DFT results

Within GFN1-xTB (tight binding), hexagonal diamond elemental silicon (space group #194) is found to have a lowest zone-center optical phonon frequency (negative if imaginary) of 90.33 cm-1. Within PET-OMAD-S (machine-learned potential), ZrMoS₅ (space group #6) (remark: without LO-TO splitting) is found to have a maximum zone-center phonon frequency (no LO-TO splitting) of 413 cm-1. Within LDA, TiCo₂Hg (space group #225) (using the TiCo₂Sn cell parameters) is found to have a mean Fermi velocity ⟨v_F⟩ of 3.053 10⁵ m/s and a largest local spin magnetic moment μ_spin of 0.000 μ_B. Within EAM (force field), TiWCoAl₅ (space group #123) (remark: without LO-TO splitting) is found to have a maximum zone-center phonon frequency (no LO-TO splitting) of 301 cm-1. Within PET-MAD-S 1.6 (machine-learned potential), Ti₂WMoC₄ (space group #12) (biaxial ε_∥ = +3%, (001) plane) is found to have an atomic volume of 10.6 A^3/atom. Within PBE, Ba₂ZrTiO₆ (space group #123) (+2.4% shear, axes [100] and [001]) (remark: doubtful) is found to have an electron effective mass m* of 0.67 m_0. Ba₅Ge₃H (space group #140) was studied in PET-OMAD-S (machine-learned potential), where its atomic volume equals 32.1 A^3/atom. Within HSEsol, WMoO₆ (space group #99) (+0.8% uniaxial strain parallel to [100]) is found to have a theoretical VBM–CBM gap of 1.13 eV.